formula & case & functional & remark & result \\
\hline
hydroxylated m-HfO2(-111) slab with 2.3 singly coordinated and 2.3 bridge-bonded OH groups per nm² of surface & surface Hf atom (bonded to 6 O, and to O of the adsorbate; 2.0 Å below the adsorbate-free surface's top heavy atom; one of 2 alike) beside intact adsorbed Hf(OMe)4, areal coverage of 0.76 per square nanometer & HSE06 ΔSCF on r2SCAN+rVV10 geometries & its lab check passed, but had no case like this; a bond of the surface opens; less sure for a transition metal in a compound & core-level Hf 4f7/2 binding-energy shift (relative to the substrate's own line) 0.07 eV \\
amorphous InGaZnO4 with 6.9 OH groups/nm² & Hf atom (bonded to 3 N and 5 C, and to O of the surface) of intact adsorbed HfCp(NMe2)3, areal coverage of 0.86 per square nanometer & HSE06 ΔSCF on r2SCAN+rVV10 geometries & not checked against measurements; one small patch, and a learned potential made the glass; the surface is metastable, as it has a lower form; less sure for a transition metal in a compound & core-level Hf 4f7/2 binding-energy shift (relative to Hf bonded to 3 N and 5 C in gaseous HfCp(NMe2)3) 0.46 eV \\
bare MgO (100) substrate & Hf atom (bonded to 4 Cl, and to O of the surface) of intact adsorbed HfCl4, areal coverage of 0.71 per square nanometer & PBEsol ΔSCF on r2SCAN+rVV10 geometries & not checked against measurements; a bond of the surface opens; less sure, as electrons probably drifted into a level that the hole pulls down; less sure for a transition metal in a compound & core-level Hf 4f7/2 binding-energy shift (relative to Hf bonded to 4 Cl in gaseous HfCl4) -2.48 eV \\
(0001) surface of β-Si3N4 with NH2 and NH coverages of 6.0 and 6.0 nm⁻² & Hf atom (in C4H15HfN4; bonded to 3 N, and to 2 N of the surface) of the adsorbed product of the step N-Hf(NMe2)3* + N2H4 → N-Hf(NMe2)2(NHNH2)* + HNMe2 (earlier: Hf(NMe2)4 binds at N-H and loses NMe2 as HNMe2), areal coverage of 0.67 per square nanometer & HSE06 ΔSCF on r2SCAN+rVV10 geometries & not checked against measurements; the product may have lower forms; less sure for a transition metal in a compound & core-level Hf 4f7/2 binding-energy shift (relative to Hf bonded to 4 N in gaseous Hf(NMe2)4) -1.14 eV \\
α-quartz SiO2(10-10) with 7.6 vicinal silanols per nm² & Hf atom (in Cl3Hf; bonded to 3 Cl, and to 3 O of the surface) of the adsorbed product of the step O-H* + HfCl4 → O-HfCl3* + HCl, areal coverage of 0.76 per square nanometer & r2SCAN ΔSCF on r2SCAN+rVV10 geometries & not checked against measurements; the product may have lower forms; less sure for a transition metal in a compound & core-level Hf 4f7/2 binding-energy shift (relative to Hf bonded to 4 Cl in gaseous HfCl4) -1.04 eV; initial-state part of the Hf 4f7/2 shift (relative to Hf bonded to 4 Cl in gaseous HfCl4) -0.33 eV; final-state (screening) part of the Hf 4f7/2 shift (relative to Hf bonded to 4 Cl in gaseous HfCl4) -0.71 eV \\
pristine C54 TiSi2(001) & Hf atom (bonded to 3 N and 2 C, and to 2 Si of the surface) of intact adsorbed HfCp(NMe2)3, areal coverage of 0.64 per square nanometer & RPBE ΔSCF on r2SCAN+rVV10 geometries & not checked against measurements; the thin slab distorts; the surface is metastable, as it has a lower form; partly dissociated, with a bond stretched by over 18%; less sure for a transition metal in a compound & core-level Hf 4f7/2 binding-energy shift (relative to Hf bonded to 3 N and 5 C in gaseous HfCp(NMe2)3, after adding the adsorbate-free surface's work function) -1.12 eV \\
4H-SiC(0001) surface with one OH bonded to each topmost Si atom & Hf atom (in C8H25HfN4; bonded to 4 N, and to O of the surface) of reacted Hf(NMe2)4 (turned into C8H25HfN4 (with H from the slab, on O)), areal coverage of 1.02 per square nanometer & r2SCAN ΔSCF on r2SCAN+rVV10 geometries & not checked against measurements; an idealized termination; other products may be lower; less sure for a transition metal in a compound & core-level Hf 4f7/2 binding-energy shift (relative to Hf bonded to 4 N in gaseous Hf(NMe2)4) 0.63 eV; initial-state part of the Hf 4f7/2 shift (relative to Hf bonded to 4 N in gaseous Hf(NMe2)4) 1.66 eV; final-state (screening) part of the Hf 4f7/2 shift (relative to Hf bonded to 4 N in gaseous Hf(NMe2)4) -1.03 eV \\
amorphous Al2O3 with 7.2 OH groups/nm² & Hf atom (bonded to 10 C and 2 Cl, and to O of the surface) of intact adsorbed HfCp2Cl2, areal coverage of 0.90 per square nanometer & r2SCAN ΔSCF on r2SCAN+rVV10 geometries & not checked against measurements; one small patch, and a learned potential made the glass; the surface is metastable, as it has a lower form; less sure for a transition metal in a compound & core-level Hf 4f7/2 binding-energy shift (relative to Hf bonded to 2 Cl and 10 C in gaseous HfCp2Cl2) -0.52 eV; initial-state part of the Hf 4f7/2 shift (relative to Hf bonded to 2 Cl and 10 C in gaseous HfCp2Cl2) 0.25 eV; final-state (screening) part of the Hf 4f7/2 shift (relative to Hf bonded to 2 Cl and 10 C in gaseous HfCp2Cl2) -0.77 eV \\